formula & space group & theory & remark & electron effective mass [electron masses] \\
\hline
NaLiTe & P4/nmm & DFT (PBEsol) & doubtful & 0.20 \\